* BaCdOS(11-20) [#186], 4.2 Å thick layer: DFT (r2SCAN) conduction band minimum below the vacuum level 1.89 eV
* mercury tin selenide HgSnSe [#156], (11-20) surface plane, 4.1 Å thick layer: DFT-LDA conduction band minimum below the vacuum level 3.96 eV
* BaCaAsF [P4/nmm], (101) surface, 8.4 Å film: DFT-LDA (remark: doubtful: the cells may differ in a second way, such as a distortion that only some of them made, so their differences needn't come from the stated change) conduction band minimum below the vacuum level 2.33 eV
* Ga2AlAs3 [Cc], (010) surface, 10.4 Å film: HLE16 conduction band minimum below the vacuum level 4.73 eV
* magnesium manganese copper sulfide MgMnCu2S4 [#121], (100) surface plane, 8.0 Å thick layer: DFT (r2SCAN) conduction band minimum below the vacuum level 4.84 eV
* cadmium mercury oxide Cd3HgO4 [#31], (010) surface plane, 12.7 Å thick layer: DFT (r2SCAN) conduction band minimum below the vacuum level 5.63 eV
* zirconium tungsten molybdenum sulfide ZrWMoS6 [#8], two-dimensional (2D) nanosheet, 1 layer thick: r2SCAN+D3(BJ) conduction band minimum below the vacuum level 5.92 eV
* strontium aluminum telluride SrAl2Te4 [#125], (101) surface plane, 7.7 Å thick layer: r2SCAN+rVV10 conduction band minimum below the vacuum level 3.47 eV
* InGeI3(110) [#63], 16.5 Å thick layer: DFT (r2SCAN) (remark: doubtful: the cells may differ in a second way, such as a distortion that only some of them made, so their differences needn't come from the stated change) conduction band minimum below the vacuum level 3.74 eV
* CsKCd2Sb2 [P-3m1], (11-20) surface, 9.6 Å film: DFT (r2SCAN) conduction band minimum below the vacuum level 2.65 eV
* TiVO4 [Pmma], (110) surface, 5.3 Å film: DFT (r2SCAN) conduction band minimum below the vacuum level 5.08 eV
* cesium magnesium indium arsenide CsMgInAs2 [#12], (010) surface plane, 8.8 Å thick layer: N12-SX conduction band minimum below the vacuum level 2.56 eV
* KTlI2 [R-3m], (11-20) surface, 9.8 Å film: DFT-LDA conduction band minimum below the vacuum level 2.45 eV
* lanthanum iridium oxide LaIrO4 [#14], (001) surface plane, 3.7 Å thick layer: hybrid DFT (HSE06) (remark: doubtful: this k-mesh is coarse for a metal) conduction band minimum below the vacuum level 3.58 eV
* copper chromium selenide Cu2CrSe4 [#121], two-dimensional (2D) nanosheet, number of layers: 2: HISS conduction band minimum below the vacuum level 4.43 eV
* CdHg4S2Se3(100) [#119], 4.3 Å thick layer: TASK conduction band minimum below the vacuum level 3.62 eV
* barium palladium telluride BaPdTe, film with its surfaces parallel to the (110) planes, thickness t ≈ 11 Å (ordered-cell indices), Sr substitution at the outermost Ba sites: DFT (PBEsol) conduction band minimum below the vacuum level 3.21 eV
* Ac2SiBr2, neutral Si on the Br site in a sheet, simulation box of 35 atoms: HISS (remark: doubtful) conduction band minimum below the vacuum level 3.76 eV
* tungsten telluride [#187], two-dimensional (2D) nanosheet, number of layers: 2: DFT (r2SCAN) conduction band minimum below the vacuum level 3.67 eV
* KAcSeTe(11-20) [#160], 9.3 Å thick layer: DFT (PBEsol) conduction band minimum below the vacuum level 2.36 eV
* Hf2TiS2Se4 [#12], two-dimensional (2D) nanosheet, number of layers: 2: HSE06+D3 conduction band minimum below the vacuum level 5.13 eV
* WMoS2Te2, neutral S monovacancy (next to 2 Mo and 1 W) in a sheet, simulation box of 36 atoms: HSE12s (remark: doubtful) conduction band minimum below the vacuum level 3.48 eV
* magnesium tantalum nitride Mg2TaN3 [#36], (100) surface plane, 15.2 Å thick layer: r2SCAN+D3(BJ)-ATM conduction band minimum below the vacuum level 1.62 eV
* ZrS2I2 [#2], two-dimensional (2D) nanosheet, number of layers: 2: rVV10 conduction band minimum below the vacuum level 4.75 eV
* MgCd4Se5 [Cm], (010) surface, 6.4 Å film: DFT (r2SCAN) conduction band minimum below the vacuum level 3.85 eV
* LaSeO3F(010) [#11], 11.1 Å thick layer: DFT (PBEsol) (remark: doubtful: the cells may differ in a second way, such as a distortion that only some of them made, so their differences needn't come from the stated change) conduction band minimum below the vacuum level 2.59 eV
* HfSnGe2O8(100) [#65], 9.7 Å thick layer: hybrid DFT (HSE06) conduction band minimum below the vacuum level 6.35 eV
* rubidium lead oxide Rb2PbO3 [#62], (110) surface plane, 7.9 Å thick layer: DFT-LDA conduction band minimum below the vacuum level 2.90 eV
* lead bismuth sulfide Pb2Bi2S5 [#164], two-dimensional (2D) nanosheet, 1 layer thick: r2SCAN+rVV10 conduction band minimum below the vacuum level 5.17 eV
* PbZnSeTe [#156], two-dimensional (2D) nanosheet, number of layers: 2: r2SCAN+rVV10 (remark: doubtful) conduction band minimum below the vacuum level 4.78 eV
* tungsten difluoride dioxide [#9], two-dimensional (2D) nanosheet, number of layers: 2: HLE17 conduction band minimum below the vacuum level 8.85 eV
* strontium ruthenium oxide SrRu2O6 [#162], (10-11) surface plane, 6.8 Å thick layer: HSEsol conduction band minimum below the vacuum level 4.69 eV